Calculated properties

[HSE06] orthorhombic HfO2 (Pca21), complex of a tantalum dopant on a hafnium site and a carbon dopant on an oxygen site, charge 0, spin 1/2, on the O site with 3 Hf at a mean 2.10 Å, about C1 symmetry, nucleus: O with 3 Hf at 2.03 to 2.13 Å, 2.91 Å from the atom with the most spin (remark: this charge is never the stable one; the electron may be partly the host's own): local p-channel spin population (PAW-sphere projection) = 0.013 electrons